Calculated properties

Compound & System & Functional & Remark & pK_a at 25 °C \\
\hline
the aqueous equilibrium [Sn(C6H4O2)(H2O)2] ⇌ [Sn(C6H4O2)(OH)]⁻ + H2O + H⁺ & ligand, in any protonation state: catecholate & r²SCAN-D4/SMD//B3LYP-D4 with no outer waters and a literature proton hydration energy & the same calculation in ωB97M-V/SMD missed its lab check; the method's mean absolute error on like measurements is 4.0 log units & 5.1 \\
[Mn(C$_4$H$_4$O$_6$)(H$_2$O)$_3$] = [Mn(C$_4$H$_3$O$_6$)(H$_2$O)$_3$]⁻ + H⁺ in aqueous solution & ligand, in any protonation state: L-tartrate & PBE0-D3(BJ)/SMD//B3LYP-D4 with 12 explicit outer waters & the same calculation in ωB97M-V/SMD missed its lab check; the method's mean absolute error on like measurements is 2.2 log units & 5.9 \\
reaction [Y(C$_3$H$_2$O$_4$)(H$_2$O)$_5$]⁺(aq) ⇌ [Y(C$_3$H$_2$O$_4$)(OH)(H$_2$O)$_4$](aq) + H⁺(aq) & ligand, in any protonation state: malonate & DLPNO-CCSD(T)/CBS//B3LYP-D4 plus ωB97M-V/SMD solvation with no outer waters and a literature proton hydration energy & the same calculation in ωB97M-V/SMD missed its lab check; the method's mean absolute error on like measurements is 4.4 log units & 10.8 \\
[Cr(H$_3$SiO$_4$)(H$_2$O)$_5$]2+ = [Cr(H$_3$SiO$_4$)(OH)(H$_2$O)$_4$]+ + H+ (aqueous) & ligand, in any protonation state: silicate & r²SCAN-D4/SMD//B3LYP-D4 with 12 explicit outer waters & the same calculation in ωB97M-V/SMD missed its lab check; the method's mean absolute error on like measurements is 2.6 log units & -0.8 \\
reaction [Ru(CH$_3$N$_5$)$_2$(OH)$_2$(H$_2$O)$_2$]⁺(aq) ⇌ [Ru(CH$_2$N$_5$)(CH$_3$N$_5$)(OH)$_2$(H$_2$O)$_2$](aq) + H⁺(aq) & ligand, in any protonation state: 5-aminotetrazolate & r²SCAN-D4/SMD//B3LYP-D4 with 12 explicit outer waters & the same calculation in ωB97M-V/SMD missed its lab check; the method's mean absolute error on like measurements is 2.6 log units & 0.9 \\
the aqueous equilibrium [Ge(C3H2O4)2(H2O)2] ⇌ [Ge(C3H2O4)2(OH)(H2O)]⁻ + H⁺ & ligand, in any protonation state: malonate & LC-ωPBE-D3(BJ)/SMD//B3LYP-D4 with no outer waters and a literature proton hydration energy & the same calculation in ωB97M-V/SMD missed its lab check; the method's mean absolute error on like measurements is 4.1 log units & -4.0 \\
[Ce(C$_6$H$_6$O$_7$)(H$_2$O)$_5$]2+ = [Ce(C$_6$H$_5$O$_7$)(H$_2$O)$_5$]+ + H+ (aqueous) & ligand, in any protonation state: citrate & ωB97M-V/C-PCM//B3LYP-D4 with no outer waters and a literature proton hydration energy & the same calculation in ωB97M-V/SMD missed its lab check & -4.6 \\
the aqueous equilibrium [Ti(C2O4)2(H2O)3] ⇌ [Ti(C2O4)2(OH)(H2O)]⁻ + H2O + H⁺ & ligand, in any protonation state: oxalate & PBE0-D3(BJ)/SMD//B3LYP-D4 with 12 explicit outer waters & the same calculation in ωB97M-V/SMD missed its lab check; the method's mean absolute error on like measurements is 2.2 log units & -6.2 \\
equilibrium [Cd(C$_2$H$_7$NO)(H$_2$O)$_4$]²⁺ + H$_2$O ⇌ [Cd(C$_2$H$_7$NO)(OH)(H$_2$O)$_4$]⁺ + H⁺ in aqueous solution & ligand, in any protonation state: ethanolamine & r²SCAN-D4/SMD//B3LYP-D4 with 12 explicit outer waters & the same calculation in ωB97M-V/SMD missed its lab check; the method's mean absolute error on like measurements is 2.6 log units & 7.9 \\
loss of H⁺ and 2 H$_2$O from [Bi(C$_2$H$_6$O$_7$P$_2$)(H$_2$O)$_6$]⁺ in water to give [Bi(C$_2$H$_5$O$_7$P$_2$)(H$_2$O)$_4$] & ligand, in any protonation state: 1-hydroxyethane-1,1-diphosphonate & r²SCAN-D4/SMD//B3LYP-D4 with 12 explicit outer waters & the same calculation in ωB97M-V/SMD missed its lab check; the method's mean absolute error on like measurements is 2.6 log units & -0.4 \\
reaction [Au(C$_2$O$_4$)(H$_2$O)$_2$]⁺(aq) ⇌ [Au(C$_2$O$_4$)(OH)(H$_2$O)](aq) + H⁺(aq) & ligand, in any protonation state: oxalate & r²SCAN-D4/SMD//B3LYP-D4 with no outer waters and a literature proton hydration energy & the same calculation in ωB97M-V/SMD missed its lab check; the method's mean absolute error on like measurements is 4.0 log units & -8.0 \\
the aqueous equilibrium [Ag(NO3)(H2O)3] ⇌ [Ag(NO3)(OH)(H2O)]⁻ + H2O + H⁺ & ligand, in any protonation state: nitrate & PBE0-D3(BJ)/SMD//B3LYP-D4 with 12 explicit outer waters & the same calculation in ωB97M-V/SMD missed its lab check; the method's mean absolute error on like measurements is 2.2 log units & 11.5 \\